## corundum (Al2O3), Au on the Al site, defect charge of +2
GGA-PBEsol results
on-site force constant of Au (softest direction): 48.2 eV/Å²
on-site force constant of Au (intermediate direction): 53.1 eV/Å²
on-site force constant of Au (stiffest direction): 53.1 eV/Å²

## gaseous AuO, name: gold monoxide
CCSD(T)//ωB97X-D3(BJ) results
remark: not checked against measurements
vertical ionization energy: 9.95 eV
adiabatic ionization energy: 9.97 eV
vertical electron affinity: 2.44 eV
adiabatic electron affinity: 2.46 eV
anion vertical detachment energy: 2.43 eV

## InGaZnO4 in the amorphous state, O atom (bonded to 2 In, 1 Ga and 1 Zn; 3.02 Å from the defect) at an O vacancy (charge +2; the missing O was bonded to 1 In, 2 Ga and 1 Zn; nearest metals In at 2.3 Å, Zn at 2.3 Å, Ga at 2.4 Å, Ga at 2.7 Å and Ga at 2.9 Å)
LAK on r²SCAN geometries results
remark: such values missed their lab check; a learned potential made the glass; includes a lasting rearrangement of the glass
quadrupole coupling C_Q of ¹⁷O: -1.82 MHz

## hexagonal La2O3 [P-3m1], Cd on La's site
G0W0 from r²SCAN + r²SCAN relaxation energies results
remark: r2SCAN misplaces the host's 4f levels; the host's gap may be too narrow; the carriers probably lie mostly on the host's atoms; not converged with the cell's size; not checked against measurements
transition level above valence band (-1/-3): 4.41 eV

## V_O defect in amorphous In-Ga oxide, In/Ga = 1/1, realization no. 2 of the 180-atom cell, electron chemical potential at the CBM, atomic reference ½O2
DD-PBE0 results
remark: a learned potential made the glass; not checked against measurements; corrected for the glass's own relaxation
lowest formation energy plus long-range migration barrier (charge +2): 4.22 eV

## Si, complex formed by substitutional Zn and substitutional Zn, charge 0, spin 1, about D3d symmetry, nucleus: Si with 4 Si at 2.35 to 2.36 Å, 5.87 Å from the atom with the most spin, mean of 12 alike
DD-PBE0 on HSE06 geometries results
remark: the ground state is unsure; probably depends on the cell's size
net spin on the atom (in its Voronoi cell): 0.007 electrons

## bare α-quartz SiO2(0001), closed by siloxane bridges, band of the twist of CH2 bonded to C and N (4 modes per cell) at the reacting site after the step Hf(NEtMe)4 → Hf(NEtMe)3* + NEtMe*, cell covering 1.4 square nanometres
r²SCAN+rVV10 results
remark: the product may have lower forms
share of the named motion in the band: 63 %

## interstitial Na atom in amorphous hydrogenated silicon carbonitride, a-SiCN:H, containing 21 at.% H, EF at midgap
PBEsol on r²SCAN geometries results
remark: not checked against measurements; the glass is a bond-switching model; the cell was lower at charge 0, which isn't counted; the guest binds to a flaw of the glass in some cells
most stable charge state: 1 e

## the reaction MoCp(CO)2(NO)* → Mo(CO)2(NO)* + (Cp)* on Mo(110) precovered with 1.1 (Cp) per nm², 1.75 nm² cell
harmonic transition-state theory on rev-vdW-DF2 results
remark: this method missed its lab check on clean surfaces' barriers; it may split as it lands; DFT didn't follow the whole path; may be too fast, as any rise to the separated fragments isn't counted
log10 of the forward rate constant in s⁻¹ (200 °C): -13.8
log10 of the forward rate constant in s⁻¹ (300 °C): -8.9
log10 of the forward rate constant in s⁻¹ (400 °C): -5.5

## the gas-phase dissociation ZnH(tBu) → ZnH + tBu
PBE0-D3(BJ)//ωB97X-D3(BJ) results
remark: not checked against measurements
bond dissociation energy at 0 K: 2.34 eV

## fluorinated monoclinic HfO2(-111) with a surface F density of 18.3 × 10¹⁴ cm⁻², surface Hf atom (bonded to 5 F and 3 O; 1.8 Å below the surface's top heavy atom; one of 3 alike)
r²SCAN ΔSCF on r²SCAN+rVV10 geometries results
remark: its lab check passed, but had no case like this; the surface is metastable, as it has a lower form; less sure for a transition metal in a compound
core-level Hf 4f7/2 binding-energy shift (relative to the substrate's own line): 0.79 eV
initial-state part of the Hf 4f7/2 shift (relative to the substrate's own line): 0.33 eV
final-state (screening) part of the Hf 4f7/2 shift (relative to the substrate's own line): 0.46 eV

## HfO2 in the tetragonal P42/nmc structure with In replacing 6.25% of the cations, charge-balanced by vacancies on 1.56% of the O sites, zero pressure, one Hf30In2O63 SQS
GGA-PBEsol results
remark: not checked against measurements; the tetragonal cell is distorted, and is tetragonal only on average
shortest edge of the pseudocubic cell: 5.056 Å
middle edge of the pseudocubic cell: 5.080 Å
longest edge of the pseudocubic cell: 5.174 Å

## rhombohedral Ni3C, cell and coordinates from the r²SCAN meta-GGA
HSE results
product ρλ of resistivity and mean free path (constant mean free path, along a): 15.2 ×10⁻¹⁶ Ω m²
product ρλ of resistivity and mean free path (constant mean free path, along c): 9.53 ×10⁻¹⁶ Ω m²
product ρλ of resistivity and mean free path (constant mean free path, from the conductivity's mean over directions): 12.7 ×10⁻¹⁶ Ω m²

## Nb5Cu4Si4 [I4/m, No. 87], cell and coordinates from the r²SCAN meta-GGA
HSE06 + Boltzmann transport with a constant relaxation time results
remark: the same calculation in r2SCAN missed its lab check on Hall coefficients for a constant mean free path
ordinary weak-field Hall coefficient at 295 K (negative if electron-like) (field along a): 2.21 ×10⁻¹⁰ m³/C
ordinary weak-field Hall coefficient at 295 K (negative if electron-like) (field along c): -13.4 ×10⁻¹⁰ m³/C
ordinary weak-field Hall coefficient at 295 K (negative if electron-like) (averaged over directions): -2.99 ×10⁻¹⁰ m³/C

## wurtzite ZnO [P63mc], Au on Zn's site, charge +2, spin 1/2, about Cs symmetry, nucleus: O with 4 Zn at 1.94 to 1.98 Å, 3.09 Å from the atom with the most spin, mean of 2 alike
HSE results
principal ¹⁷O hyperfine value (smallest in size): 0.82 MHz
principal ¹⁷O hyperfine value (middle in size): 0.89 MHz
principal ¹⁷O hyperfine value (largest in size): -14.5 MHz
core-polarization part of the isotropic ¹⁷O hyperfine coupling: 4.33 MHz

## gas-phase reaction Al(CH3CH(CH3)O)(CH3)2 + Si(OCH3)(OSiH3)3 → Al(CH3O)(CH3)2 + Si(OSiH3)3(OCH(CH3)2), second reactant: a molecular model of a methoxy group; surface modeled: silica
collision-limit rate theory on PW6B95-D3(BJ)//ωB97X-D3(BJ) results
remark: not checked against measurements; no saddle was found, and the real rate may be far lower; the pair has a much lower bound form, so the molecule may stay on the site instead
log10 of an upper bound on the rate constant in cm³ molecule⁻¹ s⁻¹ (100 °C, high-pressure limit): -10.2
log10 of an upper bound on the rate constant in cm³ molecule⁻¹ s⁻¹ (200 °C, high-pressure limit): -10.2
log10 of an upper bound on the rate constant in cm³ molecule⁻¹ s⁻¹ (300 °C, high-pressure limit): -10.2
log10 of an upper bound on the rate constant in cm³ molecule⁻¹ s⁻¹ (400 °C, high-pressure limit): -10.2

## 4H-SiC, Nb on the C site, 4H lattice with 1·10²⁰ cm⁻³ Nb_C(k) centers, off-site geometry, +2 charge state, 1 unpaired electron each, ignoring phonon scattering by electrons and holes, average over x, y and z
PBEsol (partly with r²SCAN force constants) + T-matrix and Boltzmann transport results
remark: the same calculation in r2SCAN missed its lab check on dopants that give free carriers; leaves out scattering by the defect's spin or reorientation; from a small supercell, whose images affect the defect strongly
lattice thermal conductivity at 300 K (with only the defect's mass change): 167 W/(m K)

## V_O defect in amorphous Ga-Zn oxide, Ga/Zn = 1/5, 150-atom supercell, sample 2
HSE06 (relaxed in HSE06) + transition-state theory with r²SCAN prefactors results
remark: a learned potential made the glass; not checked against measurements
log10 of the defect's diffusivity in cm²/s (charge +2, at 100 °C): -24.4
log10 of the defect's diffusivity in cm²/s (charge +2, at 200 °C): -19.4
log10 of the defect's diffusivity in cm²/s (charge +2, at 300 °C): -16.2
log10 of the defect's diffusivity in cm²/s (charge +2, at 400 °C): -13.9

## zinc-blende CdS, Al at an interstitial site
r²SCAN with HSE06 band edges results
remark: a lower state may be missing; an unsure finite-size correction; the guest may have taken a host atom's site
transition level above valence band (+3/+1): 1.80 eV
transition level below conduction band (+3/+1): 0.31 eV

## polar orthorhombic (Pca21) ZrO2 with Ge on 6.25% of the cation sites and uncompensated vacancies on 1.56% of the O sites, stress-free, one quasi-random Zr30Ge2O63 cell
DFT-LDA results
remark: not checked against measurements
mean static permittivity (at fixed strain): 27.8
mean optical permittivity: 5.53
static permittivity along the long axis a (at fixed strain): 26.5
static permittivity along b (at fixed strain): 27.8
static permittivity along the polar axis c (at fixed strain): 29.0

## gaseous RhO2, name: rhodium dioxide
ωB97M-V without VV10//ωB97X-D3(BJ) results
remark: not checked against measurements
mean static electronic polarizability: 6.02 Å³

## cyclo[C(CC)CCC(CH)CHCH](ads) on Ru(10-15)
rev-vdW-DF2 results
remark: this method missed its lab check
formation energy (against CH4(g) and H2(g)): 8.96 eV

## amorphous oxide with a metal composition of In:Ga:Zn = 1:3:2, O atom (bonded to 2 In, 1 Ga and 1 Zn; to 1 In, 1 Ga and 1 Zn without the defect; 2.75 Å from the defect) at an O vacancy (charge 0; the missing O was bonded to 2 In and 1 Ga; nearest metals Ga at 1.6 Å, In at 1.7 Å, In at 2.2 Å, Zn at 2.7 Å and Ga at 2.7 Å)
LAK on r²SCAN geometries results
remark: such values missed their lab check; a learned potential made the glass
quadrupole coupling C_Q of ¹⁷O: -1.40 MHz

## the gas-phase dissociative electron attachment e⁻ + GeMe3F → GeMe2F⁻ + CH3
r²SCAN-D4//ωB97X-D3(BJ) results
remark: not checked against measurements
thermochemical threshold energy at 0 K: 1.56 eV